Calculated properties

crystal & symmetry & system & theory & remark & result & lab value \\
\hline
MgCd3Se2Te2 & P3m1, no. 156 & Cl substitutional on Se (Cl_Se) (site 1 of 4), sublattice concentration 1/12 & WC & doubtful: the moment doesn't fit the electron count, so bands are partly filled on this k-mesh & M_tot per cell 0.548 Bohr magnetons; maximum local spin moment 0.064 Bohr magnetons & - \\
sulphur (S) & P3_221, no. 154 & - & DFT (LDA) & doubtful: it relaxed to a cell whose proportions differ from the given one's by over 8% & VRH shear modulus G 13.71 GPa; Young's modulus (Voigt–Reuss–Hill average) 34.89 GPa; Poisson's ratio (Hill) 0.272; polycrystalline longitudinal sound velocity 4.132 km/s; transverse sound velocity v_t of the polycrystalline aggregate 2.312 km/s; θ_D from the mean sound velocity 278.8 K & S (Fddd): Young's modulus 19.5 GPa, Debye temperature 174 K (calorimetric, from T-cubed law below 20 K); S (amorphous, glassy): shear modulus 2.1 GPa (273 K), Poisson's ratio 0.379 (273 K) \\
cubic perovskite BaNbO3 & - & W substitutional on Nb (W_Nb), sublattice concentration 1/7 & DFT-HSE06 & - & density of states within about 0.4 eV of the Fermi energy 0.212 states/eV per atom & - \\
PdCuGa & I4mm & (100) surface, 4.6 Å film & DFT-r2SCAN & - & E_surf 1.5 J/m2 & - \\
HgZn3Te4 & Pm & Cl substituting for Te (site 1 of 4), 1 in 16 & DFT-HSE06 & - & calculated largest energy gap near the Fermi level 1.229 eV; calculated energy gap between occupied and unoccupied states 0.000 eV & - \\
PtNi8 & I4/mmm, no. 139 & (100)-oriented surface, film 11.2 angstroms in thickness & DFT-PBEsol & - & net magnetic moment μ 0.6 μ_B/atom & - \\
Zr2S3 & C2/m, no. 12 & (010)-oriented surface, film 21.4 angstroms in thickness & DFT-r2SCAN & - & E_surf 0.7 J/m2 & - \\
Rb2K2CdP2 & R-3m, no. 166 & - & r²SCAN+D3(BJ) & - & volume per atom 37 Å3/atom & - \\